| Formula | Case | Method | Remark | ΔE$_{sub}$ of Th relative to the most stable Th state there [eV] | ΔE(Th_Ir–V_Ir) vs. the lowest-energy Th configuration there [eV] |
|---|---|---|---|---|---|
| Th diffusion along the coincidence interface of Ir(111) with bcc Ta(110) | 6:5 surface cells in registry, relative rotation 19.5°, tantalum strained by 0.8% and -1.3% | r2SCAN meta-GGA | this method missed its lab check; an idealized interface | 0.06 | 0.00 |